Ti2RuFeO6 (space group Cm, no. 8) by r2SCAN -> average distance from the Ti site to its 3 nearest neighbors 1.907 Å